* SiSn in P63mc, (11-20) surface, 6.3 Å film, hydrogen-capped: DFT-r2SCAN distance between the film's outermost nuclei other than H 4.182 Å, shortest distance between two atoms other than H 2.586 Å
* Au₇CuIn₂Sb₂ in Fmmm, orthorhombic, substitutional zinc impurity at the gold site (6-fold site), site fraction 1/14: optPBE-vdW (remark: doubtful) density of states within about 0.4 eV of the Fermi level 0.442 states/eV per atom
* LaIrAl₃ in I4mm, tetragonal, (100) face, film thickness 8.6 Å: DFT-r2SCAN surface energy 1.37 J/m2
* MgPt₉Al₂ in P4/mmm, tetragonal, substitutional gallium impurity at the aluminum site, site fraction 1/8: DFT-HSE06 density of states within about 0.4 eV of the Fermi level 0.514 states/eV per atom